DFT results

orthorhombic Ga<sub>4</sub>AlAsP<sub>4</sub> (space group Imm2)
functional: GGA-PBEsol
hole mass (harmonic mean over directions): 0.223 m_e

monoclinic TlNbOBr<sub>4</sub> (space group C2), biaxially strained by -0.8% in the (010) plane
functional: LDA
hole mass (harmonic mean over directions): 0.571 m_e

trigonal Na<sub>2</sub>ThSb<sub>2</sub> (space group P-3m1), shear strain of +1.5% between the [1-100] and [11-20] directions
functional: r²SCAN
remark: doubtful
hole mass (harmonic mean over directions): 0.428 m_e

monoclinic Na<sub>2</sub>CN<sub>2</sub> (space group C2/m), +2% biaxial (001) strain at constant perpendicular cell length
functional: r²SCAN
hole mass (harmonic mean over directions): 2.653 m_e
energy relative to the unstrained cell: 3.560 meV/atom
mean in-plane stress, positive in tension: 2.166 GPa

SrMg3PbN4 (space group Cm), +3% uniaxial strain along [001]
functional: GGA-PBEsol
remark: doubtful
hole mass (harmonic mean over directions): 0.415 m_e

trigonal InAl<sub>3</sub>SbAs<sub>3</sub> (space group P3m1), biaxially strained by -1% in the (0001) plane
functional: r²SCAN
hole mass (harmonic mean over directions): 0.253 m_e
energy relative to the unstrained cell: 2.406 meV/atom
mean in-plane stress, positive in tension: -1.501 GPa

monoclinic Li<sub>4</sub>Sr<sub>4</sub>As<sub>3</sub>P (space group Pm), at a pressure of 1 GPa
functional: r²SCAN
remark: doubtful: the cell isn't fully relaxed
hole mass (harmonic mean over directions): 0.356 m_e

monoclinic Pb<sub>3</sub>MoO<sub>6</sub> (space group C2/m), biaxially strained by -1% in the (001) plane
functional: GGA-PBEsol
hole mass (harmonic mean over directions): 0.551 m_e
median energy of the optical transitions: 3.942 eV
energy relative to the unstrained cell: 1.191 meV/atom
mean in-plane stress, positive in tension: -1.150 GPa

hexagonal Kr (space group P6<sub>3</sub>/mmc), at a pressure of 4 GPa
functional: LDA
hole mass (harmonic mean over directions): 1.047 m_e

cubic LiZrRhSn (space group F-43m)
functional: GGA-PBEsol
hole mass (harmonic mean over directions): 0.937 m_e
shear modulus (Hill average): 72.14 GPa
Young's modulus (Hill average): 184.1 GPa
elastic constant C11: 200.3 GPa
elastic constant C12: 104.8 GPa

hexagonal HgO, biaxially strained by -1.5% in the (10-10) plane
functional: vdW-DF-C09
remark: doubtful
hole mass (harmonic mean over directions): 0.997 m_e

tetragonal ordered Cd<sub>0.8</sub>Zn<sub>0.2</sub>Se (space group I-4)
functional: GGA-PBEsol
hole mass (harmonic mean over directions): 0.148 m_e

trigonal SrPbH<sub>2</sub>O<sub>2</sub>ClBr (space group P3m1), -0.8% uniaxial strain parallel to [11-20]
functional: GGA-PBEsol
hole mass (harmonic mean over directions): 1.821 m_e
energy relative to the unstrained cell: 0.202 meV/atom
uniaxial stress, positive in tension: -0.337 GPa

rhombohedral CoRhH<sub>6</sub> (space group R-3)
functional: r²SCAN
hole mass (harmonic mean over directions): 0.585 m_e

hexagonal TiSiC<sub>2</sub> (space group P6<sub>3</sub>mc), +1.5% uniaxial strain parallel to [11-20]
functional: mBJ
remark: doubtful
hole mass (harmonic mean over directions): 1.817 m_e

Al6Si5 (space group R-3c), +2% uniaxial strain along [0001]
functional: LDA
hole mass (harmonic mean over directions): 0.333 m_e
energy relative to the unstrained cell: 3.394 meV/atom
uniaxial stress, positive in tension: 2.909 GPa